First-principles data

Task: estimate the r²SCAN+rVV10 result for an isolated slab with 8 metal-atom layers built from bulk P21/c HfO2 in the (011) orientation (double-sided H2O adsorption, 3 per side per 37 Å² cell) (remark: not checked against measurements; sensitive to the arrangement of H; the k-mesh can miss a band edge).
Answer: χ (bulk CBM, two-surface average) 1.34 eV